DFT results

- BiSbO$_{4}$ in Cmmm, no. 65, +1.6% biaxial strain in the (001) plane: DFT-LDA mean electron effective mass 0.36 m_e
- monoclinic ZrO$_{2}$, -2.25% biaxial strain in the (010) plane, other dimensions held: WC mean electron effective mass 1.29 m_e
- ordered Ga$_{0.75}$Al$_{0.25}$N in P3m1, no. 156: DFT (PBEsol) mean electron effective mass 0.20 m_e
- HfTiO4 in C2/m, +1.6% biaxial strain in the (001) plane, other dimensions held: rev-vdW-DF2 mean electron effective mass 0.89 m_e
- Cd2ZnTe3 in Cm, +1% uniaxial strain along [001]: mBJ mean electron effective mass 0.15 m_e
- ordered Cd$_{0.2}$Zn$_{0.8}$O in R3m, no. 160: DFT (PBE) (remark: doubtful: the gap is so narrow that the bands may be inverted) mean electron effective mass 0.08 m_e
- TiO$_{2}$ (titanium oxide) in P4$_{2}$/mnm, no. 136, on the lattice of SnO2: DFT (PBE) (remark: doubtful) mean electron effective mass 1.12 m_e; vs lab value: unstrained TiO2 (anatase, I41/amd): electron mass = 1 m_e (approximate)
- MgCd3S4 in R3m, +0.8% uniaxial strain along [0001]: DFT (PBEsol) (remark: doubtful: the differences between the cells may be largely numerical noise or rounding) mean electron effective mass 0.15 m_e
- cubic SrF$_{2}$ in Fm-3m, no. 225: DFT (PBEsol) mean electron effective mass 0.51 m_e
- Sn$_{3}$SSe$_{5}$ in P3m1, no. 156, -4.5% uniaxial strain along [0001], other dimensions held: PBE+D3(BJ) (remark: doubtful: the gap is so narrow that the bands may be inverted) mean electron effective mass 0.23 m_e
- Mg$_{4}$PbSiO$_{8}$ in F-43m, no. 216, +1% biaxial strain in the (111) plane: DFT (PBEsol) mean electron effective mass 0.24 m_e
- Ga2SeS in P3m1: optB88-vdW mean electron effective mass 0.15 m_e